First-principles data

Ta on Cd's site in zinc-blende CdTe (F-43m) (charge +3, atom: Cd with 4 Te at 2.80 to 3.10 Å, 4.8 Å from the defect) was studied in HSE06 ΔSCF on r2SCAN geometries (remark: such values missed their lab check, which had only other elements), where its ΔE$_B$(Cd 3d) relative to the perfect crystal equals 0.87 eV.
Cd on In's site next to Se on P's site in zinc-blende InP (F-43m) (charge 0, atom: Cd with 3 P at 2.52 Å and 1 Se at 2.77 Å, part of the defect) was studied in r2SCAN ΔSCF (remark: such values missed their lab check, which had only other elements; one k-point can split like atoms by about 0.3 eV), where its Cd 3d XPS chemical shift vs. Cd on the In site (q = -1) equals 0.50 eV, its initial-state contribution to the Cd 3d core-level shift relative to substitutional Cd on the In site in charge state -1 equals 0.43 eV and its final-state component of the Cd 3d CLS (vs. Cd_In with q = -1) equals 0.07 eV.